Simulation summary

compound  symmetry  system  method  remark  result
Al5InN6  No. 157  under biaxial strain of +3% in the (0001) plane, other dimensions fixed  PET-OMAD-S (machine-learned potential)  -  energy relative to the unstrained cell 27.19 meV/atom; mean in-plane stress, positive in tension 12.10 GPa
TlInAsBr  Fmmm  +3% biaxial strain in the (001) plane  DFT-PBE  -  energy relative to the unstrained cell 7.321 meV/atom; mean in-plane stress, positive in tension 1.226 GPa
Ga2AlPAs2  No. 44  under biaxial strain of +1% in the (001) plane, other dimensions fixed  GFN1-xTB (tight binding)  -  energy relative to the unstrained cell 1.891 meV/atom; mean in-plane stress, positive in tension 1.296 GPa
Pb2ZrNbO6  P4/mmm  -2.25% uniaxial strain along [001]  MACE-MPA-0 (machine-learned potential)  -  energy relative to the unstrained cell 5.291 meV/atom; uniaxial stress, positive in tension -5.458 GPa
ordered Sn0.125Si0.875  No. 8  uniaxially strained by +4.5% along [100], zero transverse strain  PET-OMAD-S (machine-learned potential)  -  energy relative to the unstrained cell 19.04 meV/atom; uniaxial stress, positive in tension 6.070 GPa
Ba2ZrTiO6  No. 225  uniaxially strained by -3.6% along [001], zero transverse strain  DFT-PBEsol  -  energy relative to the unstrained cell 20.18 meV/atom; uniaxial stress, positive in tension -13.92 GPa
Ga3As2Sb  No. 156  [11-20]–[1-100] shear strain: +2.25%  SevenNet-0+D3(BJ) (machine-learned potential)  -  energy relative to the unstrained cell 0.857 meV/atom; shear stress 0.497 GPa
HfZrTiSiO8  No. 3  biaxial ε∥ = -1%, (100) plane  DFT-PBEsol  -  energy relative to the unstrained cell 1.795 meV/atom; mean in-plane stress, positive in tension -2.244 GPa
MnFeNi6  No. 123  uniaxial strain ε = -0.8% along [001]  PET-OMat-S (machine-learned potential)  -  energy relative to the unstrained cell 0.345 meV/atom; uniaxial stress, positive in tension -1.183 GPa
InGa2Bi3  No. 119  under biaxial strain of +3% in the (001) plane, other dimensions fixed  PET-OMAD-S (machine-learned potential)  -  energy relative to the unstrained cell 14.45 meV/atom; mean in-plane stress, positive in tension 2.143 GPa
ordered In0.5Ga0.5Se  No. 160  biaxial ε∥ = +1%, (0001) plane  PBE+D3(BJ)  -  energy relative to the unstrained cell 1.284 meV/atom; mean in-plane stress, positive in tension 0.859 GPa
RbHgF3  No. 221  biaxial ε∥ = +1%, (001) plane  CHGNet 0.3.0 (machine-learned potential)  -  energy relative to the unstrained cell 0.633 meV/atom; mean in-plane stress, positive in tension 0.615 GPa
orthorhombic NiSi  No. 62  under biaxial strain of +1.6% in the (001) plane, other dimensions fixed  DFT-PBEsol  -  energy relative to the unstrained cell 7.730 meV/atom; mean in-plane stress, positive in tension 6.588 GPa
ordered Ge0.75Si0.25  No. 115  under biaxial strain of -3% in the (100) plane, other dimensions fixed  DFT-PBEsol  -  energy relative to the unstrained cell 25.43 meV/atom; mean in-plane stress, positive in tension -6.473 GPa
CoAuAl3  P3m1  -1% uniaxial strain along [0001]  EAM (force field)  -  energy relative to the unstrained cell 0.478 meV/atom; uniaxial stress, positive in tension -0.921 GPa
ordered Hf0.75Zr0.25O2  No. 1  biaxial ε∥ = -1.5%, (001) plane  MACE-MPA-0 (machine-learned potential)  -  energy relative to the unstrained cell 6.997 meV/atom; mean in-plane stress, positive in tension -6.616 GPa
SnGeSi2O8  No. 5  under biaxial strain of +3% in the (001) plane, other dimensions fixed  DFT-r2SCAN  -  energy relative to the unstrained cell 3.332 meV/atom; mean in-plane stress, positive in tension 1.129 GPa
Mg4As2O9  P-3c1  -1.2% biaxial strain in the (0001) plane  DFT-r2SCAN  doubtful: it includes the strain energy of another functional's geometry  energy relative to the unstrained cell -4.142 meV/atom
ordered CdS0.75Se0.25  No. 38  uniaxial strain ε = +1.5% along [010]  DFT-PBE  -  energy relative to the unstrained cell 0.742 meV/atom; uniaxial stress, positive in tension 0.685 GPa
BaSrZr2O6  No. 123  uniaxial strain ε = +2.4% along [001]  rigid-ion Morse (force field)  -  energy relative to the unstrained cell 8.544 meV/atom; uniaxial stress, positive in tension 7.477 GPa
14H-SiC  P3m1  +1.5% biaxial strain in the (10-10) plane, other dimensions held  DFT-PBE  -  energy relative to the unstrained cell 7.892 meV/atom; mean in-plane stress, positive in tension 7.880 GPa
HgZnS2  P63mc  +4.5% shear strain between [1-100] and [0001]  Stillinger-Weber (force field)  -  energy relative to the unstrained cell 3.171 meV/atom; shear stress 0.995 GPa
GeSb2S4  -  two-dimensional (2D) nanosheet, biaxial strain ε∥ = -1%  rev-vdW-DF2  -  energy relative to the unstrained cell 1.694 meV/atom; mean in-plane stress, positive in tension -1.377 N/m
InCuGa2O4  P-6m2  +0.8% biaxial strain in the (10-10) plane  MACE-MPA-0+D3(BJ) (machine-learned potential)  -  energy relative to the unstrained cell 1.449 meV/atom; mean in-plane stress, positive in tension 2.347 GPa
L10 NiFe  No. 123  uniaxially strained by +3% along [001], zero transverse strain  MACE-MPA-0 (machine-learned potential)  -  energy relative to the unstrained cell 9.499 meV/atom; uniaxial stress, positive in tension 8.652 GPa
cubic BaTiO3  -  under biaxial strain of +2.4% in the (001) plane, other dimensions fixed  rigid-ion Morse (force field)  -  energy relative to the unstrained cell 15.17 meV/atom; mean in-plane stress, positive in tension 7.402 GPa
SnGeSe2  R-3m  +1.5% uniaxial strain along [1-100], other dimensions held  DFT-PBE  -  energy relative to the unstrained cell 1.551 meV/atom; uniaxial stress, positive in tension 1.387 GPa
HfSnSi2O8  I-4m2  -0.5% biaxial strain in the (001) plane  DFT (LDA)  -  energy relative to the unstrained cell 0.634 meV/atom; mean in-plane stress, positive in tension -1.999 GPa
zinc-blende InP  F-43m  +2% biaxial strain in the (001) plane  rev-vdW-DF2  -  energy relative to the unstrained cell 5.119 meV/atom; mean in-plane stress, positive in tension 1.554 GPa
WMoSTe3  No. 156  uniaxially strained by +2% along [1-100], zero transverse strain  rVV10  -  energy relative to the unstrained cell 4.022 meV/atom; uniaxial stress, positive in tension 2.587 GPa
TaNb2N3  No. 11  uniaxial strain ε = +2% along [001]  PET-OMat-S (machine-learned potential)  -  energy relative to the unstrained cell 2.780 meV/atom; uniaxial stress, positive in tension 3.929 GPa
ordered GaSe0.75S0.25  No. 156  under biaxial strain of -4.5% in the (0001) plane, other dimensions fixed  PET-OMAD-S+D3(BJ) (machine-learned potential)  -  energy relative to the unstrained cell 42.17 meV/atom; mean in-plane stress, positive in tension -7.498 GPa